At the r2SCAN+rVV10 level, BeAlB (F-43m, cubic) shows a magnetization M of 0.0 μB per atom.